Calculated properties

interstitial C at the Σ3 (112)[1-10] symmetric tilt grain boundary in CsCl-type RhAl, most stable interstitial site, one solute atom per 0.87 nm²
functional: DFT (r2SCAN)
remark: not checked against measurements
ΔE<sub>seg</sub> (bulk interstitial reference in RhAl, negative = segregation favored): -2.05 eV